DFT results

Ag2AlFeCl6I2 (space group P1), 2:2 superlattice
functional: r2SCAN
enthalpy of formation: -1.04 eV/atom

SnSiO4 (space group I-4m2)
functional: RPA@r2SCAN
enthalpy of formation: -2.20 eV/atom

BaRh3Pb2 (space group P6/mmm)
functional: HSE06
enthalpy of formation: -0.44 eV/atom

HfZrTiRuN4 (space group Pm), 2:2 superlattice
functional: PBEsol
enthalpy of formation: -1.37 eV/atom